Simulation summary

Crystal; Symmetry; Method; Result
cubic MgMoO4; F-43m; DFT (r2SCAN); bulk elastic modulus 49 GPa
Li2ZnGa; F-43m; r2SCAN, for the best-conducting or the mean polarisation; lowest plasmon energy for the most conductive or the average polarisation 2.29 eV